{"formula": "amorphous Ga2O3", "case": "Ga atom (neighbours O at 1.83, 1.84 and 1.87 Å; H at 1.53 Å; nearest metal Ga at 3.01 Å; 1.53 Å from the defect) at interstitial H (charge -1; as H on metal; nearest metals Ga at 1.5 Å, Ga at 2.6 Å, Ga at 2.6 Å, Ga at 2.7 Å and Ga at 3.4 Å)", "xc": "LAK on r2SCAN geometries", "remark": "such values missed their lab check; a learned potential made the glass; usually not the lowest form at this charge", "⁷¹Ga quadrupolar coupling constant C_Q [MHz]": -23.6, "asymmetry parameter η of the electric field gradient tensor": 0.61}
{"formula": "hexagonal lanthanum(III) oxide", "sg": "P-3m1, #164", "case": "N–Al complex (N_O–Al_La), charge -1, at a 4-fold site of O, C1 but nearly Cs symmetry, local vibrational mode: the 3rd highest of 4", "xc": "r2SCAN meta-GGA", "remark": "its lab check passed, but had no case like this", "harmonic frequency [cm-1]": 629, "harmonic wavenumber after ¹⁶O → ¹⁸O isotopic substitution of one oxygen atom 1.82 Å from the defect's aluminum [cm-1]": 612}
{"formula": "the hcp Ru(0001) / 3.5 H atoms per nm² / hcp Ru(0001) junction", "case": "listed from the bottom up, close-packed rows parallel", "xc": "r2SCAN + Landauer transport", "remark": "this method missed its lab check on sharp joins of pure metals; an idealized interface", "area-specific resistance [fΩ m²]": 0.0366, "average probability of electron reflection [%]": 5.81, "G/A (Landauer) [×10¹⁵ S/m²]": 1.588}
{"formula": "the aqueous cleavage of the Si-O bond of Si(OH)3-OH by H3PO4", "case": "1 further explicit water, etchant at 1 mol/L, associative path", "xc": "DLPNO-CCSD(T)/CBS//B3LYP-D4 plus ωB97M-V/SMD solvation", "remark": "this method missed its lab check", "relative Gibbs energy of the pre-reactive complex (25 °C, separated reactants as zero) [kJ mol⁻¹]": 12.0, "relative free energy ΔG of the adduct IM1 at 25 °C (separated reactants taken as zero) [kJ mol⁻¹]": 59.6, "G(TS2) − G(separated reactants) for H transfer at 25 °C [kJ mol⁻¹]": 61.5, "Gibbs free energy of the second intermediate (adduct) relative to the separated reactants at 25 °C [kJ mol⁻¹]": 35.8, "G_rel of the 3rd TS (Si-O bond-breaking step, T = 25 °C, zero at isolated reactants) [kJ mol⁻¹]": 36.8, "G(product complex) − G(separated reactants) at 25 °C [kJ mol⁻¹]": 10.4}
{"formula": "a-In–Ga–Zn–O with cation ratio In:Ga:Zn = 5:1:3", "case": "Zn atom (bonded to 4 O; 2.97 Å from the defect) at an O vacancy (charge 0; the missing O was bonded to 3 In and 1 Zn; nearest metals Zn at 1.7 Å, In at 2.0 Å, In at 2.2 Å, In at 2.8 Å and Zn at 3.0 Å)", "xc": "LAK on r2SCAN geometries", "remark": "such values missed their lab check; a learned potential made the glass; it may ionize in a larger cell", "zinc-67 quadrupolar coupling C_Q [MHz]": -27.8}
{"formula": "lone Zn adatom at a square-microfaceted A step on Re(0001)", "xc": "transition-state theory on RPBE with r2SCAN+rVV10's prefactor", "remark": "the same calculation in r2SCAN+rVV10 missed its lab check on barriers; only a scale, as the barrier is under 3 kT", "rate constant k(100 °C) per path for terrace hops [s⁻¹]": 1.1e+11, "rate constant k(250 °C) per path for terrace hops [s⁻¹]": 2.5e+11, "rate constant k(400 °C) per path for terrace hops [s⁻¹]": 4e+11}
{"formula": "a (110) superlattice of rock-salt MgO and ZnO", "case": "2 and 1 cation planes in turn, stress-free, space group Immm, pseudocubic axes a ≤ b", "xc": "r2SCAN+rVV10", "remark": "this method missed its lab check", "soft-mode wavenumber along a [cm-1]": 180, "soft-mode frequency (E ∥ b) [cm-1]": 180, "frequency of the soft mode polarized along c [cm-1]": 250, "soft-mode fraction of the ionic dielectric tensor component ε_ion,aa": 0.14, "relative contribution of the soft mode to the lattice dielectric constant along b": 0.14, "fraction of the c-axis ionic permittivity due to the soft mode": 0.21}
{"formula": "4H-carborundum", "sg": "P63mc, #186", "case": "Mg–F complex (Mg_Si–F_C), 4H polytype, charge -1, Cs symmetry", "xc": "RPBE at r2SCAN's lattice", "F-Si bond distance at the defect site [Å]": 1.663}
{"formula": "the aqueous cleavage of the Si-Si bond of SiH2F-SiH3 (a cluster model of silicon) by water (helped by NH3)", "case": "3 further explicit waters, etchant at 1 mol/L, associative path", "xc": "ωB97M-V/SMD//B3LYP-D4", "remark": "this method missed its lab check; the change with temperature is unreliable", "Gibbs free energy barrier at 80 °C (largest rise from the reactants or any preceding minimum) [kJ mol⁻¹]": 51.4, "decadic logarithm of the Eyring–Polanyi rate per bond in s⁻¹ at 80 °C with etchant at 1 mol dm⁻³": 5.3}
{"formula": "amorphous In-La oxide (In:La = 5:1)", "xc": "r2SCAN meta-GGA", "remark": "a learned potential made the glass; not checked against measurements", "share of linked metal-oxygen polyhedra that share a corner [%]": 62, "share of linked metal-oxygen polyhedra that share an edge [%]": 34, "share of linked metal-oxygen polyhedra that share a face [%]": 3}
{"formula": "BAs (F-43m) with Te on 3.12% of the As sites (1.1×10²¹ cm⁻³)", "case": "periodic array of neutral dopants, at the undoped r2SCAN lattice, no spin-orbit coupling", "xc": "TASK on r2SCAN geometries", "remark": "not checked against measurements", "number of free electrons per dopant atom": 1}
{"formula": "wurtzite zinc monoxide", "case": "Na–Cu complex (Na_Zn–Cu_Zn), charge 0, spin 1, about Cs symmetry, nucleus: O with 1 Cu at 1.84 Å, 2 Zn at 1.97 Å and 1 Na at 2.25 Å, 1.84 Å from the atom with the most spin", "xc": "DD-PBE0 on HSE06 geometries", "isotropic hyperfine interaction with the oxygen-17 nucleus [MHz]": -20.0, "¹⁷O dipolar hyperfine coupling T (A∥ = a_iso + 2T) [MHz]": -20.6, "spin-up minus spin-down electron count in the atom's Voronoi cell [electrons]": 0.299}
{"formula": "amorphous In-Ga-Zn oxide (In:Ga:Zn = 3:2:1)", "case": "Zn atom (bonded to 5 O at 1.95 to 2.20 Å), defect-free, quenched sample 3", "xc": "LAK on r2SCAN geometries", "remark": "such values missed their lab check; a learned potential made the glass", "zinc-67 quadrupolar coupling C_Q [MHz]": -14.4}
{"formula": "amorphous In-Zn oxide (In:Zn = 1:2)", "case": "O atom (bonded to 1 In and 3 Zn; 3.71 Å from the defect) at interstitial H (charge -1; as H on metal; nearest metals Zn at 1.7 Å, In at 2.0 Å, Zn at 2.7 Å, In at 2.8 Å and Zn at 2.9 Å)", "xc": "r2SCAN meta-GGA", "remark": "such values missed their lab check; a learned potential made the glass; usually not the lowest form at this charge; includes a lasting rearrangement of the glass", "¹⁷O quadrupole coupling constant (C_Q) [MHz]": 3.59, "asymmetry parameter η of the electric field gradient tensor": 0.32}
{"formula": "N_O defect near the interface between amorphous HfO2 and the amorphous InGa3Zn2O8 beneath it", "case": "1.5 Å into the amorphous InGa3Zn2O8 from interface 1, at a site bonded to 2 Ga + 1 Hf", "xc": "r2SCAN meta-GGA", "remark": "one site in one model; one charge is only metastable; the glass itself may hold the carrier; includes a wider rearrangement of the stack; not converged with the cell's size; the same calculation in HSE06 missed its lab check", "ε(+1/0) − E_VBM, a-InGa3Zn2O8 [eV]": 2.34, "ε(+1/-1) − E_VBM, a-InGa3Zn2O8 [eV]": 1.76}
{"formula": "a-InGaZnO4 (low density, 5.53 g/cc)", "case": "O atom (bonded to 2 In and 1 Ga; 3.78 Å from the defect) at an O vacancy with one H 2.5 Å away (charge -1; as H on metal; the missing O was bonded to 4 In; the metals nearest to the vacant site are In at 1.9 Å, In at 2.0 Å, In at 2.5 Å, In at 2.7 Å and Ga at 3.6 Å)", "xc": "r2SCAN meta-GGA", "remark": "not checked against measurements; a learned potential made the glass; metals trap two of the electrons, and in HSE06 such forms are almost never as stable as charge +1; includes a lasting rearrangement of the glass; without the cell's charged background, about 0.2 eV higher per unit of positive charge; with the core hole its sign may differ", "ΔE_B(O 1s, initial state) with respect to the pristine-film O average [eV]": -0.10, "initial-state O 1s core-level shift (CLS) from the same atom's binding energy in the pristine structure [eV]": -0.49}